La2Pd4Pt2Ge in I4/mmm; r²SCAN; main component V_zz of the EFG tensor at Pt -18.7 ×10²¹ V/m²; asymmetry parameter of the electric field gradient at Pt 0.00
TiFe3 in P4/mmm; r²SCAN; universal elastic anisotropy index 0.11